Calculated properties

When LiBiTi₂O₆ [R3] is calculated with DFT (r2SCAN), the magnetic moment per atom is 0.0 μ_B/atom.

When KLu2F7 [Cmmm] is calculated with DFT (r2SCAN), the magnetic moment per atom is 0.0 μ_B/atom.

We ran r2SCAN+rVV10 on YAcCF2 [P3m1] and found that its magnetic moment per atom is 0.0 μ_B/atom.

When NaAg2BiO4 [P2/c] is calculated with DFT (r2SCAN), the magnetic moment per atom is 0.0 μ_B/atom.